Simulation summary

monoclinic hafnia in P2<sub>1</sub>/c, no. 14, nickel dopant on a hafnium site (NiHf), total magnetic moment 2 μB for q = +2 and 1 μB for q = +1; DD-r²SCAN (remark: the same atoms are lower as another defect; such values missed their lab check); effective phonon energy (charge +2, along the +2/+1 configuration coordinate) 27 meV; relaxation energy (charge +1, from the geometry of charge +2) 1.12 eV; Huang Rhys factor (charge +1, from the geometry of charge +2) 31; effective phonon energy (charge +1, along the +2/+1 configuration coordinate) 30 meV